First-principles data

According to rev-vdW-DF2//r2SCAN+rVV10, the removal of one surface atom as AgCl(g) on bare Ag(100) following chlorine adsorption, 12.0 × 10¹⁴ cm⁻² Cl added (lateral cell area of 1.33 nm²) (remark: not checked against measurements; a rebuilt layer, which a real surface needn't reach; an upper bound) has a minimum removal energy over the sites sampled, any ligands coming from the surface of 2.17 eV.

At the rev-vdW-DF2//r2SCAN+rVV10 level, the removal of one surface atom as Al(g) on initially bare Al(110), after adsorbing 8.9 N per nm² (0.90 nm² cell) (remark: not checked against measurements; a rebuilt layer, which a real surface needn't reach; an upper bound) shows a minimum removal energy over the sites sampled, any ligands coming from the surface of 3.59 eV.